Within RPBE on rescaled r²SCAN geometries, a free-standing (100) slab, 0.61 nm thick, of ScAl3 (Pm-3m) (thickness 3 atomic layers, two Al-terminated surfaces, plus an ordered top-side O adlayer, areal density 6 at./nm², T = 300 K, I ∥ [010]) (remark: not checked against measurements) is found to have a ballistic Landauer conductance per unit width at μ − EF = -0.2 eV of 5.02 G₀/nm, a ballistic Landauer conductance per unit width at μ − EF = -0.1 eV of 5.25 G₀/nm, a ballistic Landauer conductance per unit width at μ − EF = +0.1 eV of 3.77 G₀/nm and a ballistic Landauer conductance per unit width at μ − EF = +0.2 eV of 4.06 G₀/nm.

Within transition-state theory on optB88-vdW//r²SCAN+rVV10, the reaction Mo(CO)5* + H2 → Mo(CO)5(H2) (which leaves the surface) on a-TiO2 slab with 4.1 OH per nm² following Mo(CO)6 → Mo(CO)5(ads) + CO(g) (1.46 nm² surface unit cell, gas-phase pressure of 10 Pa) (remark: not checked against measurements; one patch of a glass that a learned potential made) is found to have a base-10 logarithm of the per-site net rate in s⁻¹ at 150 °C, assuming no competing reactions of -4.4, a base-10 logarithm of the per-site net rate in s⁻¹ at 250 °C, assuming no competing reactions of -2.8, a base-10 logarithm of the per-site net rate in s⁻¹ at 350 °C, assuming no competing reactions of -1.7 and a base-10 logarithm of the per-site net rate in s⁻¹ at 450 °C, assuming no competing reactions of -0.9.

Within r2SCAN, an O atom (bonded to 2 In and 1 Ga; 3.74 Å from the defect) at interstitial H (charge -1; as H on metal; nearest metals Ga at 1.8 Å, In at 2.0 Å, Zn at 2.5 Å, In at 3.1 Å and Ga at 3.2 Å) in amorphous In-Ga-Zn oxide (In:Ga:Zn = 2:1:1) (remark: not checked against measurements; a learned potential made the glass; usually not the lowest form at this charge; without the cell's charged background, about 0.2 eV higher per unit of positive charge; with the core hole its sign may differ) is found to have an initial-state O 1s binding energy relative to the average for oxygen in the defect-free film of 0.01 eV and a ΔEB(O 1s, initial state) with respect to the same site in the defect-free cell of 0.25 eV.

O in place of one Si atom 0.6 Å below the Co/Si-terminated CoSi(100) surface (O relaxes off the site) was studied in r²SCAN+rVV10 on rescaled rev-vdW-DF2 geometries (remark: the same calculation in rev-vdW-DF2 missed its lab check on pure metals; the slab may have a lower magnetic state; the clean slab may be magnetic), where its reaction energy for substituting O for Si, consuming H2O(g) and releasing H2(g) and Si(s) equals 1.90 eV.

Within HSE06 on r²SCAN+rVV10 geometries, wurtzite ZnO with Na on 16.7% of the cation sites and Al on 16.7% of the cation sites (stress-free, one quasi-random Zn32Na8Al8O48 cell, lowest unconstrained path found for polarization reversal in 48 formula units) (remark: not checked against measurements) is found to have an energy barrier to polarisation reversal, ΔEb of 40.6 meV per formula unit.

gaseous Ta(O)H(OiPr)2 (name: hydridodiisopropoxooxotantalum) was studied in ωB97M-V//ωB97X-D3(BJ), where its O 2p contribution to the orbital from which the electron is removed in vertical ionisation equals 69 %, its C 2p contribution to the orbital from which the electron is removed in vertical ionisation equals 20 %, its H 1s contribution to the orbital from which the electron is removed in vertical ionisation equals 8 % and its RMS radius of the orbital vacated by vertical ionization equals 2.5 angstrom.

An O atom (bonded to 3 In; 1.73 Å from the defect) at interstitial H (charge +1; as a hydroxyl; nearest metals Zn at 2.4 Å, In at 2.6 Å, Ga at 2.7 Å, In at 3.1 Å and In at 3.1 Å) in amorphous In-Ga-Zn-O (In:Ga:Zn = 3:1:1) was studied in LAK on r²SCAN geometries (remark: such values missed their lab check; a learned potential made the glass; the sign means little, as η is near 1), where its ¹⁷O quadrupole coupling constant (C_Q) equals 2.54 MHz.

Within LAK ΔSCF on r²SCAN geometries, an In atom (neighbours O at 2.10, 2.15, 2.25, 2.28 and 2.29 Å; H at 2.09 Å; nearest metal Zn at 3.14 Å; 2.09 Å from the defect) at an O vacancy holding two H (charge 0; as two H on metals; the missing O was bonded to 3 In and 1 Ga; nearest metals In at 2.2 Å, In at 2.2 Å, In at 2.2 Å, Ga at 2.3 Å and In at 3.1 Å) in amorphous In-Ga-Zn-O (In:Ga:Zn = 4:1:1) (remark: not checked against measurements; a learned potential made the glass) is found to have a core-electron binding energy shift ΔCEBE of In 3d from the In mean in the defect-free film of 0.23 eV.

Within RPBE//rev-vdW-DF2, the elementary step MoOCl4* → MoOCl3* + Cl* on B-covered Mo(110) with 23.2 preadsorbed B atoms per nm² (slab area 1.12 × 10⁻¹⁴ cm² per cell) (remark: an adsorbed state may be short-lived) is found to have an Ea from the adsorbed reactant of 0.37 eV.

Within ωB97M-V//ωB97X-D3(BJ), the gas-phase dissociation MoO2Cl(OEt)⁺ → MoO2Cl + OEt⁺ (rearranged) (remark: not checked against measurements; the ion is at best metastable) is found to have a D(0 K) of -0.09 eV.

Within HSE06 ΔSCF on r²SCAN+rVV10 geometries, a C atom (in C3H12HfN3; bonded to 2 H, N and C) of the adsorbed product of the step N-Hf(NH2)(NEtMe)2* + NH3 → N-Hf(NH2)2(NEtMe)* + HNEtMe (earlier: Hf(NEtMe)4 binds at N-H and loses NEtMe as HNEtMe, then NH3 replaces the grafted group's NEtMe with NH2, releasing HNEtMe) on β-Si3N4(0001) termination carrying 6.0 NH2 + 6.0 NH per nm² (areal coverage of 0.67 per square nanometer) (remark: not checked against measurements; the product may have lower forms) is found to have a XPS chemical shift of C 1s vs. C bonded to 2 H, N and C in Hf(NEtMe)4(g) of -1.39 eV.

Within DLPNO-CCSD(T)/CBS//B3LYP-D4 plus ωB97M-V/SMD solvation, the cleavage of the Si–Sn bond by aqueous OH⁻ in the SiF3-SnH3 cluster model of SiGeSn (with 3 extra explicit water molecules and 1 M etchant, via an associative route) (remark: this method missed its lab check) is found to have a relative Gibbs energy of the pre-reactive complex (25 °C, separated reactants as zero) of 38.2 kJ mol⁻¹, a G_rel of the 1st intermediate (adduct, T = 25 °C, referenced to separated reactants) of -61.9 kJ mol⁻¹, a G(TS2) − G(separated reactants) for the Si–Sn bond-breaking step at 25 °C of -46.9 kJ mol⁻¹, a ΔG(separated reactants → Int2) at 25 °C, with the bond cleaved and a new substituent on the central atom of -71.1 kJ mol⁻¹, a Gibbs free energy of TS3 (Si-O bond formation) relative to the separated reactants at 25 °C of -69.4 kJ mol⁻¹ and a ΔG(isolated reactants → IM3) at 25 °C (bond broken and new group on the center in IM3) of -77.5 kJ mol⁻¹.

the aqueous cleavage of the Si-Cl bond of SiCl(OH)2-Cl by water (3 further explicit waters, in pure water, associative path) was studied in r²SCAN-D4/SMD//B3LYP-D4 (remark: this method missed its lab check; a structure keeps a stray imaginary mode), where its ΔG(separated reactants → TS2) for Si–Cl bond cleavage with transfer of hydrogen at 25 °C equals 14.7 kJ mol⁻¹.

wurtzite AlN co-doped with Zn (16.7% of cation sites) and Si (16.7% of cation sites) (relaxed lattice parameters and positions (zero stress), one Al32Zn8Si8N48 SQS, no configurational averaging) was studied in r²SCAN+rVV10 (remark: this method missed its lab check), where its ε∞,⊥ equals 4.47 and its ε∞ (E ∥ c) equals 4.66.

Within rev-vdW-DF2, the reaction tmeda* → CH3N(CH2)CH2CH2N(CH3)CH3* + H* on Al/Ni-terminated NiAl(110) (tmeda: tetramethylethylenediamine) is found to have a dTS(C-H), breaking bond of 1.54 angstrom, an absolute value of the transition-state imaginary frequency, frozen slab of 1025 1/cm, a net Bader charge of the adsorbate at the transition state of -0.54 e and a ΔZPE‡ (forward) of -0.16 eV.

Within one-shot HSE06 on r²SCAN+rVV10 orbitals and geometries, a free-standing ZrO2 slab (parent phase: tetragonal P42/nmc, orientation: (001), cation layers: 6) (orientation given for a 3.6 × 3.6 × 5.2 Å bulk cell, 2×1 slab cell, adsorbate-free) (remark: not checked against measurements; the k-mesh can miss a band edge) is found to have an E_vac − E_CBM(bulk) averaged over both faces of 3.03 eV.

the gas-phase dissociative electron attachment e⁻ + Al(CF3)Cl2 → Al(CF3)Cl⁻ + Cl was studied in PBE0-D3(BJ)//ωB97X-D3(BJ) (remark: not checked against measurements), where its thermochemical onset at 0 K equals 2.59 eV.

An O atom (bonded to 1 In, 1 Ga and 1 Zn; 2.91 Å from the defect) at an O vacancy (charge 0; the missing O was bonded to 2 Ga and 2 Zn; nearest metals Ga at 1.2 Å, Zn at 1.8 Å, Zn at 1.9 Å, Ga at 2.6 Å and Ga at 2.9 Å) in low-density a-InGaZnO4 model with ρ = 5.53 g·cm⁻³ was studied in HSE06 on r²SCAN geometries (remark: such values missed their lab check; a learned potential made the glass), where its ¹⁷O quadrupole coupling constant (C_Q) equals 4.50 MHz.

Within r²SCAN+rVV10, an orthorhombic (Pca2_1) HfO2(001) ferroelectric capacitor with N-terminated MoN(0001) electrodes at zero bias (8 cation planes thick, NiAs-type MoN strained to fit the film, abrupt single-domain model, polarization counted from cubic fluorite, polarity named as it started, planes counted from the interface that the polarization points away from) (remark: not checked against measurements; the electrode is strained by up to 5.7%; the film didn't stay uniform, so its phase and any polarization are only the starting ones; an electrode reconstructed) is found to have an average cation Bader charge in cation layer 1 of 2.62 e, an average cation Bader charge in cation layer 2 of 2.65 e, an average cation Bader charge in cation layer 3 of 2.66 e, an average cation Bader charge in cation layer 4 of 2.66 e, an average cation Bader charge in cation layer 5 of 2.66 e and an average cation Bader charge in cation layer 6 of 2.66 e.

substitutional Cu on the Ta site in amorphous TaC (averaged over sites) was studied in RPBE on r²SCAN geometries (remark: not checked against measurements; a learned potential made the glass; some hops differ from the host atom's; only 1 site gave a value; sites were chosen for an easy hop of the host's atom), where its Eb(solute–V_Ta), neighbouring pair, positive for attraction equals 0.11 eV.

The reaction Si2H6(g) → Si2H5* + H* (dissociative adsorption; Si2H5 goes to the Ge atom and H to the Ga atom) at the two atoms of one dimer (bare Ge and bare Ga) on clean germanium (001) surface with a 2×1 reconstruction (slab model with a 2.56 nm² lateral cell) was studied in rev-vdW-DF2//r²SCAN+rVV10 (remark: not checked against measurements), where its energy of adsorption before reaction, with negative values for bound states equals -0.46 eV and its reaction energy relative to the separated reactants equals -0.91 eV.

Within optB86b-vdW, a parallel HfS2-on-ZrS2 bilayer undergoing a sliding-induced stacking transition from AbC AbC to AbC BcA (atomic planes listed from the bottom, A/B/C for anions, layers strained to share one in-plane unit cell) (remark: not checked against measurements) is found to have a lattice constant of 3.633 angstrom, a change in the electrostatic potential offset (upper vacuum plateau minus lower) of -18.5 mV and a half the magnitude of the change in 2D out-of-plane polarization on switching of 0.082 pC/m.

anatase TiO2 co-doped with 2 Ga and 1 Mo on Ti sites per 16 formula units (space group P-4m2, lowest-energy configuration sampled, fully relaxed at zero pressure, a ≤ b in the parent anatase frame) was studied in PBEsol (remark: the same calculation in r2SCAN+rVV10 missed its lab check), where its frequency of the soft mode polarized along a equals 243 1/cm, its ω_soft (E ∥ b) equals 243 1/cm, its soft phonon frequency for polarization along c equals 318 1/cm, its fraction of the a-axis ionic permittivity due to the soft mode equals 0.53, its fraction of the b-axis ionic permittivity due to the soft mode equals 0.53 and its relative weight of the soft mode in the phonon part of the permittivity (E ∥ c) equals 0.55.

A Zn atom (bonded to 4 O; 3.69 Å from the defect) at an O vacancy holding two H (charge +2; as one H on metal and a hydroxyl; the missing O was bonded to 3 In; nearest metals In at 2.1 Å, In at 2.2 Å, In at 2.9 Å, Zn at 3.5 Å and In at 3.6 Å) in amorphous In-Zn-O with In:Zn = 1:5 was studied in HSE06 on r²SCAN geometries (remark: such values missed their lab check; a learned potential made the glass), where its ⁶⁷Zn NQCC (C_Q) equals -18.8 MHz.